Calculated properties

zinc blende indium(III) nitride, ε$_{biax}$ = -1% in the (001) plane; PET-OMat-S (machine-learned potential); softest optical mode frequency at q = 0 (negative if unstable): 436.6 cm-1